Computed values

gaseous FeS2, name: iron disulfide / r2SCAN-D4//ωB97X-D3(BJ) (remark: not checked against measurements; a ground state's spin is unsure; this method's vertical and adiabatic electronic energies are in an impossible order, so at least one is poor) / adiabatic electron affinity: 3.70 eV
gaseous TeMePh, name: methyl(phenyl)tellurium / B2GP-PLYP-D3(BJ)//ωB97X-D3(BJ) (remark: not checked against measurements; the ion is at best metastable) / adiabatic electron affinity (the anion is in loosely held pieces): 0.02 eV / anion vertical detachment energy (the anion is in loosely held pieces): 2.14 eV
gaseous Co(NO)(py), name: nitrosyl(pyridine)cobalt / ωB97M-V//ωB97X-D3(BJ) (remark: not checked against measurements; spin-contaminated) / adiabatic electron affinity (the anion is rearranged): 0.78 eV
gaseous MgH(NEt2), name: (diethylamido)hydridomagnesium / PBE0-D3(BJ)//ωB97X-D3(BJ) (remark: not checked against measurements; the ion is at best metastable) / adiabatic electron affinity: 0.20 eV / anion vertical detachment energy: 0.97 eV
gaseous Ni(CO), name: carbonylnickel / B2GP-PLYP-D3(BJ)//ωB97X-D3(BJ) (remark: this method's mean absolute error is over its lab check's limit) / adiabatic electron affinity: 0.69 eV
gaseous AlMe2(hmds), name: (bis(trimethylsilyl)amido)dimethylaluminium / B2GP-PLYP-D3(BJ)//ωB97X-D3(BJ) (remark: not checked against measurements; the ion is at best metastable) / adiabatic electron affinity: -0.05 eV / anion vertical detachment energy: 1.06 eV
gaseous Fe(acac)3, name: tris(acetylacetonato)iron / B2GP-PLYP-D3(BJ)//ωB97X-D3(BJ) (remark: this method's mean absolute error is over its lab check's limit) / adiabatic electron affinity: 1.93 eV
gaseous TiH4, name: titanium tetrahydride / ωB97M-V//ωB97X-D3(BJ) / adiabatic electron affinity: 1.79 eV